Compound & Case & Theory & Remark & Result \\
\hline
HfO$_{2}$ (polar orthorhombic Pca2₁) doped with Sm on 12.5% of the cation sublattice and charge-balanced by vacancies on 3.12% of O sites & stress-free, one quasi-random Hf28Sm4O62 cell, single domain, axis 1 the long one and 3 along the polarization as counted from fluorite & DFT (PBEsol) & not checked against measurements & piezoelectric constant d33 -1.4 pm/V; piezoelectric constant d31 2.2 pm/V; piezoelectric constant d32 -3.1 pm/V; piezoelectric constant d15 4.9 pm/V; piezoelectric constant d24 9.4 pm/V; piezoelectric constant d33,f of a clamped film (along c) -1.91 pm/V \\
w-AlN with Ca at 12.5% of the metal sites and charge-balancing vacancies at 4.17% of the N sites & stress-free, one quasi-random Al42Ca6N46 cell, single domain & HSE06 hybrid DFT & the same calculation in r2SCAN+rVV10 missed its lab check & piezoelectric constant d33 8.7 pm/V; piezoelectric constant d31 -3.7 pm/V; piezoelectric constant d15 -4.2 pm/V; piezoelectric constant d33,f of a clamped film (along c) 6.02 pm/V \\
polar orthorhombic HfO$_{2}$ (space group Pca2_1) with 6.25% of the cations replaced by Y and 3.12% of the anions replaced by F & stress-free, one quasi-random Hf30Y2O62F2 cell, single domain, axis 1 the long one and 3 along the polarization as counted from fluorite & HSE06 hybrid DFT & not checked against measurements & piezoelectric constant d33 -1.6 pm/V; piezoelectric constant d31 -3.9 pm/V; piezoelectric constant d32 -1.5 pm/V; piezoelectric constant d15 -3.7 pm/V; piezoelectric constant d24 5.4 pm/V; piezoelectric constant d33,f of a clamped film (along c) -3.13 pm/V \\
Mg-Ti co-doped wurtzite AlN with 4.17% Mg and 4.17% Ti on the cation sites & stress-free, one quasi-random Al44Mg2Ti2N48 cell, single domain & r2SCAN+rVV10 & this method missed its lab check & piezoelectric constant d33 6.1 pm/V; piezoelectric constant d31 -2.4 pm/V; piezoelectric constant d15 -2.5 pm/V; piezoelectric constant d33,f of a clamped film (along c) 4.58 pm/V \\
Ca-Ge co-doped wurtzite AlN with 4.17% Ca and 4.17% Ge on the cation sites & stress-free, one quasi-random Al44Ca2Ge2N48 cell, single domain & DFT (PBEsol) & the same calculation in r2SCAN+rVV10 missed its lab check & piezoelectric constant d33 6.4 pm/V; piezoelectric constant d31 -2.7 pm/V; piezoelectric constant d15 -3.5 pm/V; piezoelectric constant d33,f of a clamped film (along c) 4.67 pm/V \\
ZrO$_{2}$ (polar orthorhombic Pca2₁) doped with Bi on 18.8% of the cation sublattice and charge-balanced by vacancies on 4.69% of O sites & stress-free, one quasi-random Zr26Bi6O61 cell, single domain, axis 1 the long one and 3 along the polarization as counted from fluorite & HSE06 hybrid DFT & not checked against measurements; a more distorted form of the stress-free polar phase is lower; uncertain, as one strain is very soft & piezoelectric constant d33 7.0 pm/V; piezoelectric constant d31 -4.5 pm/V; piezoelectric constant d32 -22.1 pm/V; piezoelectric constant d15 -16.0 pm/V; piezoelectric constant d24 -7.3 pm/V \\
polar orthorhombic (Pca21) ZrO2 with Ge on 3.12% of the cation sites and uncompensated vacancies on 1.56% of the O sites & stress-free, one quasi-random Zr31GeO63 cell, single domain, axis 1 the long one and 3 along the polarization as counted from fluorite & r2SCAN+rVV10 & not checked against measurements & piezoelectric constant d33 -3.0 pm/V; piezoelectric constant d31 -2.6 pm/V; piezoelectric constant d32 -3.6 pm/V; piezoelectric constant d15 -4.8 pm/V; piezoelectric constant d24 8.5 pm/V; piezoelectric constant d33,f of a clamped film (along c) -4.88 pm/V \\
polar o-ZrO$_{2}$ with 18.8% of the cations replaced by Sn & stress-free, one quasi-random Zr26Sn6O64 cell, single domain, axis 1 the long one and 3 along the polarization as counted from fluorite & HSE06 hybrid DFT & not checked against measurements; uncertain, as one strain is very soft & piezoelectric constant d33 -7.2 pm/V; piezoelectric constant d31 -31.5 pm/V; piezoelectric constant d32 0.5 pm/V; piezoelectric constant d15 -19.0 pm/V; piezoelectric constant d24 4.2 pm/V \\
wurtzite AlN with Sc on 16.7% of the cation sites, with the dopants filling whole columns along c & stress-free, Al40Sc8N48 cell, single domain & HSE06 hybrid DFT & - & piezoelectric constant d33 10.0 pm/V; piezoelectric constant d31 -3.8 pm/V; piezoelectric constant d15 -2.5 pm/V; piezoelectric constant d33,f of a clamped film (along c) 6.85 pm/V \\
ZrO$_{2}$ (polar orthorhombic Pca2₁) doped with Sb on 18.8% of the cation sublattice and charge-balanced by vacancies on 4.69% of O sites & stress-free, one quasi-random Zr26Sb6O61 cell, single domain, axis 1 the long one and 3 along the polarization as counted from fluorite & r2SCAN+rVV10 & not checked against measurements; uncertain, as one strain is very soft & piezoelectric constant d33 -1.1 pm/V; piezoelectric constant d31 -4.4 pm/V; piezoelectric constant d32 -2.6 pm/V; piezoelectric constant d15 -6.7 pm/V; piezoelectric constant d24 6.2 pm/V \\
scandium-doped wurtzite GaN (8.33% of cation sites) & stress-free, one quasi-random Ga44Sc4N48 cell, single domain & r2SCAN meta-GGA & the same calculation in r2SCAN+rVV10 missed its lab check & piezoelectric constant d33 3.7 pm/V; piezoelectric constant d31 -1.7 pm/V; piezoelectric constant d15 -3.0 pm/V; piezoelectric constant d33,f of a clamped film (along c) 2.64 pm/V \\
polar o-Hf$_{0.5}$Zr$_{0.5}$O$_{2}$ with 3.12% of the cations replaced by Ti & stress-free, one quasi-random Zr16Hf15TiO64 cell, single domain, axis 1 the long one and 3 along the polarization as counted from fluorite & r2SCAN meta-GGA & not checked against measurements & piezoelectric constant d33 -2.0 pm/V; piezoelectric constant d31 -5.9 pm/V; piezoelectric constant d32 -2.6 pm/V; piezoelectric constant d15 -5.5 pm/V; piezoelectric constant d24 7.2 pm/V; piezoelectric constant d33,f of a clamped film (along c) -4.20 pm/V \\
polar orthorhombic (Pca21) ZrO$_{2}$ with Sc on 3.12% of the cation sites and V on 3.12% of the cation sites & stress-free, one quasi-random Zr30ScVO64 cell, single domain, axis 1 the long one and 3 along the polarization as counted from fluorite & HSE06 hybrid DFT & not checked against measurements & piezoelectric constant d33 -1.7 pm/V; piezoelectric constant d31 -7.1 pm/V; piezoelectric constant d32 -2.3 pm/V; piezoelectric constant d15 -8.0 pm/V; piezoelectric constant d24 7.6 pm/V; piezoelectric constant d33,f of a clamped film (along c) -3.98 pm/V \\
Mo-substituted orthorhombic Pca2_1 ZrO$_{2}$ (Mo on 12.5% of cation sites) compensated by vacancies on 6.25% of cation sites & stress-free, one quasi-random Zr26Mo4O64 cell, single domain, axis 1 the long one and 3 along the polarization as counted from fluorite & DFT-LDA & not checked against measurements; uncertain, as one strain is very soft; functionals disagree widely & piezoelectric constant d33 -1.8 pm/V \\
polar o-ZrO$_{2}$ with 18.8% of the cations replaced by Ce & stress-free, one quasi-random Zr26Ce6O64 cell, single domain, axis 1 the long one and 3 along the polarization as counted from fluorite & HSE06 hybrid DFT & not checked against measurements & piezoelectric constant d33 -1.2 pm/V; piezoelectric constant d31 -3.3 pm/V; piezoelectric constant d32 -2.4 pm/V; piezoelectric constant d15 -3.2 pm/V; piezoelectric constant d24 8.9 pm/V; piezoelectric constant d33,f of a clamped film (along c) -2.96 pm/V \\
La,Gd-codoped polar orthorhombic (Pca2_1) ZrO$_{2}$ with La on 6.25% and Gd on 6.25% of the cation sites and compensating vacancies on 3.12% of the O sites & stress-free, one quasi-random Zr28La2Gd2O62 cell, single domain, axis 1 the long one and 3 along the polarization as counted from fluorite & r2SCAN+rVV10 & not checked against measurements; the polar phase is strongly distorted; uncertain, as one strain is very soft; functionals disagree widely & piezoelectric constant d33 3.0 pm/V \\
polar orthorhombic (Pca21) HfO2 with La on 6.25% of the cation sites, Sc on 6.25% of the cation sites and compensating vacancies on 3.12% of the O sites & stress-free, one quasi-random Hf28La2Sc2O62 cell, single domain, axis 1 the long one and 3 along the polarization as counted from fluorite & DFT (PBEsol) & not checked against measurements & piezoelectric constant d33 -2.5 pm/V; piezoelectric constant d31 -1.7 pm/V; piezoelectric constant d32 -3.1 pm/V; piezoelectric constant d15 -2.5 pm/V; piezoelectric constant d24 6.7 pm/V; piezoelectric constant d33,f of a clamped film (along c) -3.99 pm/V \\
polar orthorhombic (Pca21) HfO2 with Al on 6.25% of the cation sites and Nb on 6.25% of the cation sites & stress-free, one quasi-random Hf28Al2Nb2O64 cell, single domain, axis 1 the long one and 3 along the polarization as counted from fluorite & DFT (PBEsol) & not checked against measurements & piezoelectric constant d33 -1.9 pm/V; piezoelectric constant d31 -5.7 pm/V; piezoelectric constant d32 -1.7 pm/V; piezoelectric constant d15 -5.0 pm/V; piezoelectric constant d24 8.8 pm/V; piezoelectric constant d33,f of a clamped film (along c) -3.91 pm/V \\
gadolinium-doped wurtzite Al$_{0.83}$Sc$_{0.17}$N (8.33% of cation sites) & stress-free, one quasi-random Al36Sc8Gd4N48 cell, single domain & HSE06 hybrid DFT & the same calculation in r2SCAN+rVV10 missed its lab check & piezoelectric constant d33 13.6 pm/V; piezoelectric constant d31 -5.3 pm/V; piezoelectric constant d15 -3.2 pm/V; piezoelectric constant d33,f of a clamped film (along c) 8.37 pm/V \\
boron-doped wurtzite Al$_{0.75}$Sc$_{0.25}$N (4.17% of cation sites) & stress-free, one quasi-random Al34Sc12B2N48 cell, single domain & r2SCAN meta-GGA & the same calculation in r2SCAN+rVV10 missed its lab check & piezoelectric constant d33 13.6 pm/V; piezoelectric constant d31 -5.0 pm/V; piezoelectric constant d15 -1.7 pm/V; piezoelectric constant d33,f of a clamped film (along c) 8.49 pm/V \\
wurtzite Al$_{0.67}$Sc$_{0.33}$N with 8.33% Ca on the cation sublattice and 8.33% O on the anion sublattice & stress-free, one quasi-random Al28Sc16Ca4N44O4 cell, single domain & r2SCAN meta-GGA & the same calculation in r2SCAN+rVV10 missed its lab check & piezoelectric constant d33 22.3 pm/V; piezoelectric constant d31 -8.5 pm/V; piezoelectric constant d15 -3.4 pm/V; piezoelectric constant d33,f of a clamped film (along c) 11.58 pm/V \\
polar orthorhombic (Pca21) ZrO$_{2}$ with Al on 3.12% of the cation sites and Ta on 3.12% of the cation sites & stress-free, one quasi-random Zr30AlTaO64 cell, single domain, axis 1 the long one and 3 along the polarization as counted from fluorite & r2SCAN meta-GGA & not checked against measurements & piezoelectric constant d33 -1.9 pm/V; piezoelectric constant d31 -6.0 pm/V; piezoelectric constant d32 -2.9 pm/V; piezoelectric constant d15 -5.3 pm/V; piezoelectric constant d24 10.1 pm/V; piezoelectric constant d33,f of a clamped film (along c) -4.31 pm/V \\
Be-Zr co-doped wurtzite AlN with 12.5% Be and 12.5% Zr on the cation sites & stress-free, one quasi-random Al36Be6Zr6N48 cell, single domain & HSE06 hybrid DFT & the same calculation in r2SCAN+rVV10 missed its lab check; linear only in small strains; functionals disagree widely & piezoelectric constant d33 9.1 pm/V; piezoelectric constant d33,f of a clamped film (along c) 5.64 pm/V \\
polar o-ZrO$_{2}$ with 12.5% of the cations replaced by Sn & stress-free, one quasi-random Zr28Sn4O64 cell, single domain, axis 1 the long one and 3 along the polarization as counted from fluorite & r2SCAN+rVV10 & not checked against measurements & piezoelectric constant d33 -5.3 pm/V; piezoelectric constant d31 -11.2 pm/V; piezoelectric constant d32 -2.3 pm/V; piezoelectric constant d15 -6.0 pm/V; piezoelectric constant d24 5.0 pm/V; piezoelectric constant d33,f of a clamped film (along c) -7.62 pm/V \\
Zn-Ta co-doped wurtzite AlN with 33.3% Zn and 16.7% Ta on the cation sites & stress-free, one quasi-random Al24Zn16Ta8N48 cell, single domain & DFT-LDA & the same calculation in r2SCAN+rVV10 missed its lab check; linear only in small strains & piezoelectric constant d33 19.0 pm/V; piezoelectric constant d31 -6.5 pm/V; piezoelectric constant d15 -3.3 pm/V; piezoelectric constant d33,f of a clamped film (along c) 11.52 pm/V \\
polar orthorhombic (Pca21) ZrO$_{2}$ with Sc on 6.25% of the cation sites and V on 6.25% of the cation sites & stress-free, one quasi-random Zr28Sc2V2O64 cell, single domain, axis 1 the long one and 3 along the polarization as counted from fluorite & DFT (PBEsol) & not checked against measurements & piezoelectric constant d33 -3.2 pm/V; piezoelectric constant d31 -10.5 pm/V; piezoelectric constant d32 -4.7 pm/V; piezoelectric constant d15 -13.0 pm/V; piezoelectric constant d24 11.1 pm/V; piezoelectric constant d33,f of a clamped film (along c) -6.95 pm/V \\
polar o-HfO$_{2}$ with 6.25% of the cations replaced by Te & stress-free, one quasi-random Hf30Te2O64 cell, single domain, axis 1 the long one and 3 along the polarization as counted from fluorite & DFT (PBEsol) & not checked against measurements & piezoelectric constant d33 -1.2 pm/V; piezoelectric constant d31 -3.3 pm/V; piezoelectric constant d32 -1.7 pm/V; piezoelectric constant d15 -3.0 pm/V; piezoelectric constant d24 6.8 pm/V; piezoelectric constant d33,f of a clamped film (along c) -2.84 pm/V \\
Y,Ce-codoped polar orthorhombic (Pca2_1) ZrO$_{2}$ with Y on 6.25% and Ce on 3.12% of the cation sites and compensating vacancies on 1.56% of the O sites & stress-free, one quasi-random Zr29Y2CeO63 cell, single domain, axis 1 the long one and 3 along the polarization as counted from fluorite & HSE06 hybrid DFT & not checked against measurements & piezoelectric constant d33 -1.3 pm/V; piezoelectric constant d31 -3.0 pm/V; piezoelectric constant d32 -2.7 pm/V; piezoelectric constant d15 -2.8 pm/V; piezoelectric constant d24 8.3 pm/V; piezoelectric constant d33,f of a clamped film (along c) -3.02 pm/V \\
polar o-Hf$_{0.5}$Zr$_{0.5}$O$_{2}$ with 6.25% of the cations replaced by Ce & stress-free, one quasi-random Hf15Zr15Ce2O64 cell, single domain, axis 1 the long one and 3 along the polarization as counted from fluorite & r2SCAN meta-GGA & not checked against measurements & piezoelectric constant d33 -2.0 pm/V; piezoelectric constant d31 -3.6 pm/V; piezoelectric constant d32 -2.3 pm/V; piezoelectric constant d15 -3.2 pm/V; piezoelectric constant d24 7.7 pm/V; piezoelectric constant d33,f of a clamped film (along c) -3.78 pm/V \\
polar orthorhombic (Pca21) HfO$_{2}$ with Si on 3.12% of the cation sites and Sn on 3.12% of the cation sites & stress-free, one quasi-random Hf30SiSnO64 cell, single domain, axis 1 the long one and 3 along the polarization as counted from fluorite & r2SCAN meta-GGA & not checked against measurements & piezoelectric constant d33 -2.7 pm/V; piezoelectric constant d31 -8.8 pm/V; piezoelectric constant d32 -1.3 pm/V; piezoelectric constant d15 -9.2 pm/V; piezoelectric constant d24 9.5 pm/V; piezoelectric constant d33,f of a clamped film (along c) -4.60 pm/V \\
wurtzite Al0.75Sc0.25N with P on 8.33% of the anion sites & stress-free, one quasi-random Al36Sc12P4N44 cell, single domain & DFT-LDA & the same calculation in r2SCAN+rVV10 missed its lab check & piezoelectric constant d33 16.4 pm/V; piezoelectric constant d31 -5.6 pm/V; piezoelectric constant d15 -2.6 pm/V; piezoelectric constant d33,f of a clamped film (along c) 10.71 pm/V \\
Zn-Zr co-doped wurtzite AlN with 25% Zn and 25% Zr on the cation sites & stress-free, one quasi-random Al24Zn12Zr12N48 cell, single domain & DFT-LDA & the same calculation in r2SCAN+rVV10 missed its lab check & piezoelectric constant d33 26.7 pm/V; piezoelectric constant d31 -9.9 pm/V; piezoelectric constant d15 -4.0 pm/V; piezoelectric constant d33,f of a clamped film (along c) 14.05 pm/V \\